{"compound": "InGaZnO4", "space_group": "#10", "system": "complex of a Zn-on-Ga antisite and W incorporated on the In sublattice, Ga and Zn ordered in rows, charge 0, spin 1, on the In site with 6 O at a mean 2.19 Å, about Cs symmetry, nucleus: Zn with 4 O at 1.93 to 2.05 Å, 3.56 Å from the atom with the most spin, mean of 2 alike", "method": "PBEsol on HSE06 geometries", "remark": "sensitive to the k-mesh", "quadrupole coupling eQVzz/h of ⁶⁷Zn [MHz]": 11.2, "net spin on the atom (in its Voronoi cell) [electrons]": 0.003}
{"compound": "wurtzite ZnO", "space_group": "#186", "system": "complex of a vacancy on the Zn sublattice and Li incorporated on the Zn sublattice, charge -1, spin 1, about C1 symmetry, nucleus: Zn with 4 O at 1.94 to 2.00 Å, 5.33 Å from the atom with the most spin", "method": "r²SCAN on HSE06 geometries", "quadrupole coupling eQVzz/h of ⁶⁷Zn [MHz]": 13.2, "net spin on the atom (in its Voronoi cell) [electrons]": 0.009}